First-principles data

In the lab, unstrained ZnS (zincblende, F-43m) shows a band gap of 3.54 eV (300 K, direct). Within DFT-HSE06, 15R-ZnS [R3m] (+2.4% uniaxial strain along [11-20]) is found to have a theoretical Eg of 3.3 eV.
CdAl2Pd9 [P-3m1] was studied in SevenNet-0 (machine-learned potential), where its E_f equals -0.5 eV atom⁻¹.
Experiment gives GeS2 (phase not stated) a band gap of 3.4 eV. Within HSE06+D3(BJ), germanium disulfide [P42/nmc] is found to have a theoretical Eg of 2.4 eV.
Within DFT-PBEsol, Cd2HgZn2Se5 [R3m] is found to have a G_VRH of 18.28 GPa, a polycrystalline Young's modulus (Hill) of 49.39 GPa, an elastic stiffness coefficient c11 of 77.96 GPa, an elastic stiffness coefficient c12 of 43.58 GPa, an elastic stiffness coefficient c13 of 38.55 GPa and an elastic stiffness coefficient c33 of 100.2 GPa.
Within rSCAN, PtNb [P4/nmm] (same cell size and shape as WPt) is found to have a DOS within ~0.2 eV of EF of 0.551 states/eV per atom and an avg. Fermi velocity vF of 5.461 10⁵ m/s.
Within PET-OMAD-S (machine-learned potential), Pb4SSe2Te [R3m] (at 6 GPa) is found to have a frequency of the lowest Γ-point optical mode (negative values denote imaginary frequencies) of 47.25 cm-1.
Ca4PAsO [I4mm] was studied in DFT-r2SCAN, where its effective mass of electrons equals 0.31 m_e.
Within DFT-HSE06, In4S2Te3Se [P1] (+2% (010) biaxial strain) is found to have a unit-cell parameter a of 7.409 Å, a cell length b of 7.329 Å, a cell length c of 7.622 Å, a crystal density of 4.804 g/cm^3, a mean nearest-neighbor separation of 2.559 Å and a d_min(Te–first shell) of 2.813 Å.